Formula, Space group, Functional, Result
aluminum indium gallium nitride AlIn₂GaN₄, "Cm, monoclinic", PET-MAD-S 1.6+D3(BJ) (machine-learned potential), formation energy -0.62 eV/atom
MoPtMn2, F-43m, WC, density of states within about 0.2 eV of the Fermi level 1.116 states/eV per atom; mean Fermi velocity 2.484 10⁵ m/s; spin polarisation near the Fermi level -9.39 %; largest spin moment on one atom 3.161 μB